Simulation summary

PBEsol run on ScCo2NiC in No. 123, neutral carbon vacancy (V_C), 30-atom cell finished: density of states within about 0.4 eV of the Fermi energy = 0.564 states/eV per atom
LDA run on TiVSn2S8 in No. 12, neutral interstitial tin (Sn_i), 24-atom cell finished: density of states within about 0.4 eV of the Fermi energy = 0.424 states/eV per atom, spin polarization near E_F = 35.05 %, total spin magnetic moment of the cell = 3.336 μB, largest local magnetic moment (spin contribution) = 1.280 μB